DFT results

formula	space group	case	method	remark	result
V₄NiPd	No. 65	+3% biaxial strain in the (001) plane, other dimensions held	SevenNet-l3i5 (machine-learned potential)	-	elastic strain energy 27.27 meV/atom; average in-plane stress (tensile positive) 10.47 GPa
Li2InGaSe4	I-4	+3% uniaxial strain along [001]	r²SCAN	-	elastic strain energy 1.917 meV/atom; uniaxial normal stress (compression negative) 0.868 GPa
Hf₂RuCu	No. 225	+0.8% uniaxial strain along [110]	PET-OMAD-S (machine-learned potential)	-	elastic strain energy 0.448 meV/atom; uniaxial normal stress (compression negative) 1.074 GPa
TaW₃	No. 71	-2% biaxial strain in the (001) plane	PET-OMAD-S (machine-learned potential)	-	elastic strain energy 17.54 meV/atom; average in-plane stress (tensile positive) -9.064 GPa
Y₂BiO₂	No. 139	+2.4% biaxial strain in the (100) plane	LDA	doubtful	elastic strain energy 7.247 meV/atom
Rb₄Li₂BiSb	No. 38	-1.5% uniaxial strain along [001]	rev-vdW-DF2	-	elastic strain energy 0.473 meV/atom; uniaxial normal stress (compression negative) -0.246 GPa
BaAgAuF₆	No. 5	+6.75% shear strain between [001] and [010]	vdW-DF3-opt1	-	elastic strain energy 0.495 meV/atom; σ_shear 0.151 GPa
TaNi₅	No. 216	-2.4% uniaxial strain along [111]	PET-MAD-S 1.6 (machine-learned potential)	-	elastic strain energy 6.875 meV/atom; uniaxial normal stress (compression negative) -7.989 GPa
In₅P₄Sb	No. 8	+1% uniaxial strain along [100]	Hartree-Fock	-	elastic strain energy 1.046 meV/atom; uniaxial normal stress (compression negative) 1.187 GPa
TiO2-II	Pbcn	+1.8% shear strain between [001] and [100]	GFN1-xTB (tight binding)	-	elastic strain energy 0.963 meV/atom; σ_shear 1.866 GPa
MgBeSn₂P₂As₂	No. 1	+3% biaxial strain in the (001) plane	PBEsol	-	elastic strain energy 10.99 meV/atom; average in-plane stress (tensile positive) 2.436 GPa
SrZnCdF₆	No. 149	+2% biaxial strain in the (0001) plane, other dimensions held	r²SCAN	-	elastic strain energy 6.376 meV/atom; average in-plane stress (tensile positive) 3.194 GPa